First-principles data

Ag2GeSeS2 [Cmc21] by GW (G0W0@r2SCAN) → calculated band gap Eg 1.65 eV
tetragonal Sr2GaNbO6 [I4/m, no. 87], Pr atom occupying a Sr lattice site (PrSr), in the growth limit that most favours this defect by r2SCAN with HSE06 band edges (remark: further charges may be stable) → ΔHf (EF = E_VBM + Eg/2) -0.80 eV
tetragonal LaAgSb2 [P4/nmm, no. 129], p-type carriers by r2SCAN with spin–orbit coupling (remark: The undoped crystal's own electrons and holes change the coefficient by 10 μV/K or more up to 10²¹ per cm³ at 300 K, up to 10²¹ at 600 K and up to 10²¹ at 900 K, and the second set's often at heavier doping and lower temperature too. Those values, of which some even have their sign reversed, hang on the overlap, and on giving electrons and holes the same relaxation time. r2SCAN can close a real gap) → Seebeck coefficient at 600 K and a carrier concentration of 1e+18 cm⁻³ -28 μV K⁻¹, Seebeck coefficient at 600 K and a carrier concentration of 1e+19 cm⁻³ -28 μV K⁻¹, Seebeck coefficient at 600 K and a carrier concentration of 1e+20 cm⁻³ -31 μV K⁻¹
cubic RuTe2, p-type carriers by HSE06 with spin–orbit coupling → Seebeck coefficient at 600 K and a carrier concentration of 1e+18 cm⁻³ 702 μV K⁻¹, Seebeck coefficient at 600 K and a carrier concentration of 1e+19 cm⁻³ 554 μV K⁻¹, Seebeck coefficient at 600 K and a carrier concentration of 1e+20 cm⁻³ 358 μV K⁻¹, Seebeck coefficient at 600 K and a carrier concentration of 1e+21 cm⁻³ 172 μV K⁻¹
trigonal MnAlIrO6 [P-31c, no. 163] by r2SCAN+U → asymmetry parameter η of the Ir EFG tensor 0.00, Ir quadrupolar coupling magnitude 292 MHz, highest-frequency Ir NQR line 146 MHz
K2Ir3O9 [I23] by DFT-r2SCAN → modulus of the Ir atomic spin moment with SO coupling 0.27 μ_B
tetragonal MnRh5Ir2 [I4/mmm, no. 139] by r2SCAN with spin–orbit coupling → orbital magnetic moment of manganese with spins along c 0.023 μ_B, orbital magnetic moment of iridium with spins along c 0.028 μ_B, mL(Mn) with spins along the a direction 0.022 μ_B, mL(Ir) with spins along the a direction 0.022 μ_B
AuIn2Te4 [P3m1], 197Au Mössbauer spectrum by r2SCAN+rVV10 → Au Mössbauer ΔEQ -0.06 mm/s, main component Vzz of the EFG tensor at Au -0.60 ×10²¹ V/m², asymmetry parameter η of the Au EFG tensor 0.00